[r²SCAN] trigonal Mo2NbCN2 (space group P3m1), neutral N self-interstitial, 24 atoms per supercell: density of states within about 0.4 eV of the Fermi level = 0.289 states/eV per atom
[PBEsol] rhombohedral GaAg2Sr (space group R-3m), Ca-for-Sr substitution, Ca doping level: 25%: density of states within about 0.4 eV of the Fermi level = 0.474 states/eV per atom
[PBEsol] trigonal VTiHfN3 (space group P3m1), neutral Ti-on-Hf antisite defect, 24 atoms per supercell: density of states within about 0.4 eV of the Fermi level = 0.471 states/eV per atom
[LDA] alpha-SnO, Li-for-Sn substitution, sublattice concentration 1/16: density of states within about 0.4 eV of the Fermi level = 0.097 states/eV per atom